When a surface O atom (bonded to 3 Cu, and to Al of the adsorbate; 0.4 Å below the adsorbate-free surface's top heavy atom) beside reacted AlMe2(OiPr) (split into C4H10AlO (on Cu and O) and CH3 (on O)) on clean Cu2O(111) slab (adsorbate coverage of 0.81 per nm²) is calculated with r2SCAN+rVV10 (remark: another termination may be more stable; the surface is metastable, as it has a lower form; includes a rearrangement of the slab; other products may be lower), the smallest bond length d(O–Cu) is 1.86 Å, the longest O–Cu bond length is 1.98 Å and the O–Al bond length to the adsorbate is 1.81 Å.
When the reaction H(surface) + HF(g) → F(surface) + H2(g) on diamond(111), with one H on each top C atom, after replacing 18.3 H per nm² by F (0.88 nm² surface cell) is calculated with rev-vdW-DF2//r2SCAN+rVV10 (remark: r2SCAN+rVV10 missed its lab check on metals), the average reaction energy from zero to this coverage is 1.13 eV and the average reaction energy from 13.7 per nm² to this coverage is 1.61 eV.
We ran DFT-r2SCAN on a Ga atom (bonded to 5 O; 3.55 Å from the defect) at an O vacancy with one H 3.5 Å away (charge -1; as H on metal; the missing O was bonded to 2 Ga and 1 Zn; the metals nearest to the vacant site are Ga at 1.3 Å, Ga at 1.8 Å, Zn at 2.1 Å, Ga at 3.2 Å and Ga at 3.5 Å) in amorphous ternary oxide containing gallium and zinc in a mole ratio of 2 to 1 (remark: such values missed their lab check; a learned potential made the glass; metals trap two of the electrons) and found that its C_Q(⁷¹Ga) is -23.6 MHz and its asymmetry parameter η of the electric field gradient tensor is 0.61.
We ran rev-vdW-DF2//r2SCAN+rVV10 on the etch step (*O)SiF3 + HF(g) → *OH + SiF4(g) (HF breaking the last Si-O back bond; once the site has reacted with 2 HF) on hydroxylated α-quartz SiO2(10-10) with 7.6 vicinal silanols nm⁻² (1.31 nm² surface cell) (remark: r2SCAN+rVV10 missed its lab check on barriers) and found that its energy barrier from the adsorbed reactants to the transition state is 1.23 eV, its saddle-point energy relative to the separated-reactant asymptote is 0.66 eV and its reverse barrier from the adsorbed products is 1.18 eV.